Calculated properties

Calculations on Tc_Zr in m-ZrO2 (charge +2, spin 1/2, about C1 symmetry, nucleus: Tc with 7 O at 1.81 to 2.34 Å, part of the defect and with the most spin) with DD-PBE0 on HSE06 geometries (remark: not checked against measurements) yield an eQV_zz/h for the technetium-99 nucleus of 64.2 MHz.
Calculations on Tc_Ti in rutile TiO2 in P4_2/mnm (charge -2, spin 3/2, about Cs symmetry, nucleus: Tc with 6 O at 1.97 to 2.06 Å, part of the defect and with the most spin) with PBEsol on HSE06 geometries (remark: not checked against measurements; this charge is never the stable one) yield an eQV_zz/h for the technetium-99 nucleus of -10.6 MHz.